First-principles data

LDA run on HfTiCN (space group R3m) finished: density of states within about 0.2 eV of the Fermi level = 0.300 states/eV per atom, mean Fermi velocity = 6.602 10⁵ m/s
PBE run on Sr2TiRuO6 (space group I4/m), -3.6% biaxial strain in the (100) plane (remark: doubtful) finished: magnetic moment = 0.20 μB per atom